Simulation summary

According to HSE06, a (101)-oriented V2Pt surface in I4/mmm (12.9 Å slab) has an electron work function of 4.5 eV.
At the r2SCAN level, a neutral Hf-on-Ti antisite (site 1 of 4) in HfZrTi4N6 in P3m1 (48-atom cell, from the pure elements) (remark: doubtful) shows a formation energy of 0.1 eV.
According to HSE06, a (010)-oriented CrSi2 surface in Fddd (9.5 Å slab) (remark: doubtful) has a calculated Eg of 0.0 eV. Experimentally, bulk CrSi2 (P6222) has a band gap of 0.3 eV (300 K).
At the PBEsol+DMFT level, Ba4Co3NiGa8 in Cm shows a long-time d-shell moment in the paramagnet (maximum over sites) of 0.280 Bohr magnetons, a largest instantaneous d-shell magnetic moment of 1.403 Bohr magnetons and an effective mass enhancement of 1.281.
At the HISS level, a (11-20) thin film of BaRhTeO6 (~8 Å thick, indexed on the ordered crystal's axes) shows a net magnetic moment μ of 0.1 μB/atom.
At the GFN1-xTB (tight binding) level, Si3GeC4 in Amm2 shows a longitudinal sound velocity vl (polycrystalline) of 9.587 km/s, a polycrystalline transverse sound velocity of 5.441 km/s and a Debye temperature ΘD from the average sound velocity of 784.4 K.
At the PBEsol level, a neutral Hf vacancy defect (VHf) in HfMn4Ga in F-43m (24 atoms per supercell) shows a N(E) within ~0.4 eV of EF of 1.315 states/eV per atom, an electron spin polarization in an energy window around EF of 12.32 %, a total spin moment ms of the cell of 3.504 Bohr magnetons and a maximum spin magnetic moment on a single atom of 0.694 Bohr magnetons.
According to PBEsol, Pb5S3Te2 in R-3m has a mean atomic volume of 29 A^3/atom.
At the r2SCAN level, a (001) thin film of TlCO2H (ca. 9 Å thick, outermost oxygen exchanged for sulfur) shows an electron affinity of 3.6 eV.
According to r2SCAN, LaZnGe in I-4m2 has a N(E) within ~0.4 eV of EF of 0.512 states/eV per atom, a Voigt–Reuss–Hill shear modulus of 54.96 GPa, a VRH-averaged elastic modulus E of 132.4 GPa, a C11 of 136.1 GPa, a C12 of 43.61 GPa and a C13 of 36.28 GPa.
At the PBEsol level, Mg substituting for Zr in Zr2Si in I4/mcm (1 in 16) shows a N(E) within ~0.4 eV of EF of 0.666 states/eV per atom.
According to PBEsol, Mg2HfPt3 in P-3m1 has a mean atomic volume of 16 A^3/atom.
According to r2SCAN, a neutral Al vacancy (site 3 of 3) in Sc6ZnAl5 in Cmmm (36-atom cell) has a N(E) within ~0.4 eV of EF of 0.551 states/eV per atom.
According to HSE06, substitutional As on the Te site (AsTe) (site 2 of 4) in Pb3Sn2SeTe4 in Cm (1 in every 12 substituted) (remark: doubtful: it includes the strain energy of another functional's geometry) has a ΔE_sub of 1.1 eV.
According to HLE17, substitutional Ga on the Si site (GaSi) in CdSnSiO5 in C2/c (1 in every 4 substituted) has a total spin moment ms of the cell of 0.997 Bohr magnetons and a maximum spin magnetic moment on a single atom of 0.253 Bohr magnetons.
According to HSE12, a two-dimensional crystal of Hf3Zr2S8Te2 in Cm (1 ML) has an electron affinity of 4.8 eV.
At the r2SCAN level, TiCo7Al8 in I4/mmm (dopants close together) shows a N(E) within ~0.4 eV of EF of 0.565 states/eV per atom.
According to r2SCAN, cubic KCuF3 has a N(E) within ~0.4 eV of EF of 0.343 states/eV per atom.
According to r2SCAN+rVV10, Pt2Si in I4/mmm has a N(E) within ~0.4 eV of EF of 0.250 states/eV per atom.
According to r2SCAN+rVV10, substitutional Ag on the Au site (AgAu) (4-fold site) in BaAu3Ge in C2/m (1 in every 18 substituted) has a N(E) within ~0.4 eV of EF of 0.357 states/eV per atom.
At the PBEsol level, a (110)-oriented Pd2Au3CuSn6 surface in C2/m (8.2 Å slab) shows a N(E) within ~0.2 eV of EF of 0.474 states/eV per atom.
At the LDA level, substitutional Bi on the Mg site (BiMg) in AlB2-type MgB2 (1 in every 8 substituted) shows a ΔE_sub of 3.6 eV.
At the r2SCAN+SOC level, a (100)-oriented HfPd2Cu surface in I4/mmm (3.9 Å slab) shows an electron work function of 4.3 eV.
According to PBEsol, Y4Rh3Au in P4/mmm has a N(E) within ~0.4 eV of EF of 0.555 states/eV per atom.
According to PBEsol, Rh substituting for Fe in Co2FeSi in Fm-3m (1 in 8) (remark: doubtful) has a total spin moment ms of the cell of 37.96 Bohr magnetons.
At the BLYP level, the (010) surface of La4CSe3 in P2/c (8.4 Å film) shows an electron work function of 2.3 eV.
According to HSE06, BaPbUCoO6 in F-43m has a net magnetic moment μ of 0.3 μB/atom.
According to r2SCAN, substitutional P on the N site (PN) (site 4 of 5) in Sc3GaAlN5 in R3m (1 in every 20 substituted) has a ΔE_sub of 3.8 eV.
According to PBEsol, Ba2Pd6GaAl in R-3 has a lattice parameter along the a axis of 6.639 Å, a unit cell dimension c of 16.36 Å, a density of 8.059 g/cc, an average nearest-neighbor distance of 2.627 Å and a minimum interatomic distance of 2.470 Å.
According to r2SCAN+SOC, a neutral Pd-on-Zr antisite in ZrPtPd2 in P4/mmm (32-atom cell) (remark: doubtful: the average over energy may be far from the value at the Fermi level itself, and can even change the other way) has a N(E) within ~0.4 eV of EF of 0.404 states/eV per atom.
According to rev-vdW-DF2, substitutional I on the Se site (ISe) (site 3 of 3) in NbMo3S2Se6 in P-6m2 (1 in every 18 substituted) has a N(E) within ~0.4 eV of EF of 0.356 states/eV per atom.
At the SCAN level, substitutional In on the Rh site (InRh) in Ti2Rh in I4/mmm (20% In-doped) shows a N(E) within ~0.4 eV of EF of 0.621 states/eV per atom.